{"compound": "Ga3Al2PAs4", "space_group": "Cm", "method": "HSE06", "calculated Eg (direct) [eV]": 2.041}
{"compound": "AgPd₂Ca₃", "space_group": "P4/mmm, no. 123", "system": "(110)-oriented surface, 7.5 Å thick", "method": "HISS", "calculated band gap Eg [eV]": 0.0}
{"compound": "Y2NO", "space_group": "R-3m", "system": "(11-20) surface, 10.2 Å film", "method": "PBEsol", "density of states within about 0.2 eV of the Fermi energy [states/eV per atom]": 0.390}
{"compound": "Zn₃Cd₂Mg₂O₇", "space_group": "R3m, no. 160", "system": "neutral zinc-on-magnesium antisite (site 2 of 2), 42-atom host supercell", "method": "HSE06", "calculated largest eigenvalue gap in the neighborhood of the Fermi level [eV]": 1.751, "calculated energy gap between occupied and unoccupied states [eV]": 1.751}
{"compound": "InAl4As2Sb3", "space_group": "Cm", "method": "rMS-RPBEl", "remark": "doubtful", "mh* (harmonic average over directions) [m_0]": 0.204}
{"compound": "Nb₁₀Si₇", "space_group": "P3̄1m, no. 162", "system": "neutral vacant silicon site (6-fold site), 34-atom simulation cell, Nb-rich chemical potentials", "method": "r2SCAN+SOC", "defect formation energy [eV]": -0.2}
{"compound": "In₂Pd₉La", "space_group": "P4/mmm, no. 123", "system": "gallium-for-indium substitution, sublattice concentration 1/4", "method": "r2SCAN", "energy of substitution [eV]": 0.2}
{"compound": "A15 RhCr₃", "system": "copper-for-rhodium substitution, sublattice concentration 1/8", "method": "PBEsol", "density of states within about 0.4 eV of the Fermi energy [states/eV per atom]": 1.343}
{"compound": "Zr₃SSe₄Te", "space_group": "P3m1, no. 156", "system": "neutral selenium-on-tellurium antisite, 36-atom host supercell", "method": "HISS", "remark": "doubtful: the average over energy may be far from the value at the Fermi level itself, and can even change the other way", "density of states within about 0.4 eV of the Fermi energy [states/eV per atom]": 0.037}
{"compound": "In₆PAs₅", "space_group": "R3, no. 146", "system": "oxygen-for-arsenic substitution (site 2 of 3), sublattice concentration 1/20", "method": "HSE06", "largest local magnetic moment (spin contribution) [μB]": 0.038}
{"compound": "HgAg₂SiSe₃Te", "space_group": "Cm, no. 8", "method": "HSE06", "E_f [eV/atom]": -0.3}
{"compound": "ScY₄Sb₅", "system": "(100) slab, ~14 Å slab cut parallel to the {310} planes of the cubic parent structure", "method": "r2SCAN", "density of states within about 0.2 eV of the Fermi energy [states/eV per atom]": 0.117}
{"compound": "Al₅GaN₆", "space_group": "P3m1, no. 156", "system": "neutral vacant nitrogen site (site 4 of 6), 48-atom host supercell", "method": "r2SCAN", "average outward displacement of the defect's nearest neighbors [Å]": -0.033, "maximum host-atom displacement Δr_max [Å]": 0.069}
{"compound": "CuBaSi", "space_group": "P6̄m2, no. 187", "system": "(112̄0)-oriented surface, 12.3 Å thick", "method": "HSE06", "remark": "doubtful: it includes the strain energy of another functional's geometry", "γ_surf [J m-2]": 0.8}
{"compound": "HfTeH2", "space_group": "R3m", "system": "(11-20) surface, 10.6 Å film", "method": "MS0", "γ_surf [J m-2]": 0.6}
{"compound": "AlAg₄Au₅", "space_group": "P4/mmm, no. 123", "system": "(110)-oriented surface, 4.2 Å thick", "method": "r2SCAN", "vacuum work function [eV]": 4.7}
{"compound": "CuFr₂F₆", "space_group": "Fm3̄m, no. 225", "system": "neutral oxygen interstitial, 36-atom host supercell", "method": "r2SCAN", "maximum host-atom displacement Δr_max [Å]": 0.090}
{"compound": "MoN", "space_group": "P3m1, no. 156", "system": "rhenium-for-molybdenum substitution, sublattice concentration 1/18", "method": "r2SCAN", "energy of substitution [eV]": 2.0}
{"compound": "NbOBr2", "system": "In substituting for Nb in a sheet, 1 in 8", "method": "r2SCAN+SOC", "electron affinity [eV]": 5.4}
{"compound": "full-Heusler GaCo₂Ti", "system": "niobium-for-titanium substitution, sublattice concentration 1/8", "method": "PBEsol", "lattice parameter along the a axis [Å]": 5.771, "average bond length at the dopant site (8 nearest neighbors) [Å]": 2.512, "volumetric strain based on volume per atom [%]": 0.945}
{"compound": "SnTe", "space_group": "P-3m1", "system": "neutral F interstitial, 36-atom cell", "method": "PBEsol", "density of states within about 0.4 eV of the Fermi energy [states/eV per atom]": 0.212}
{"compound": "Ni₂Pt₃Fe₇", "space_group": "P2/m, no. 10", "method": "N12", "density of states within about 0.4 eV of the Fermi energy [states/eV per atom]": 1.013, "DOS spin polarization near EF [%]": -36.43, "largest local magnetic moment (spin contribution) [μB]": 2.609}
{"compound": "Ir₂CaBa₃O₉", "space_group": "P3̄m1, no. 164", "system": "neutral nitrogen interstitial, 30-atom supercell, elemental reference states", "method": "MACE-MPA-0 (machine-learned potential)", "defect formation energy [eV]": 2.5}
{"compound": "GaOs₂Co₂", "space_group": "Cm, no. 8", "method": "WC", "calculated band gap Eg [eV]": 0.0}
{"compound": "Zn₅Cu₄Pd", "space_group": "P4/mmm, no. 123", "system": "(110)-oriented surface, 8.3 Å thick", "method": "SOGGA", "remark": "doubtful: the cells may differ in a second way, such as a distortion that only some of them made, so their differences needn't come from the stated change", "vacuum work function [eV]": 4.7}
{"compound": "Cd₄Te₂SSe", "space_group": "Cm, no. 8", "method": "HSE06", "average volume per atom [Å3/atom]": 31}
{"compound": "HgCs₄P₂", "space_group": "R3̄m, no. 166", "system": "neutral phosphorus-on-mercury antisite, 28-atom supercell, elemental reference states", "method": "PET-OMat-S (machine-learned potential)", "remark": "doubtful", "defect formation energy [eV]": 0.2}
{"compound": "GaAgP₂SeS₅", "space_group": "P1, no. 1", "method": "MACE-MPA-0+D3(BJ) (machine-learned potential)", "E_f [eV/atom]": -0.4}
{"compound": "Pt₄Y₃Ge₄", "space_group": "C2/m, no. 12", "method": "vdW-DF2", "density of states within about 0.4 eV of the Fermi energy [states/eV per atom]": 0.424}
{"compound": "Sc₂GeTe", "space_group": "R3̄m, no. 166", "system": "arsenic-for-tellurium substitution, sublattice concentration 1/7", "method": "r2SCAN", "energy of substitution [eV]": 0.4}
{"compound": "InAuTe₄", "space_group": "P1̄, no. 2", "method": "optB88-vdW", "density of states within about 0.4 eV of the Fermi energy [states/eV per atom]": 0.402}
{"compound": "CrB-type AlHf", "space_group": "Cmcm, no. 63", "method": "PBEsol", "average volume per atom [Å3/atom]": 19}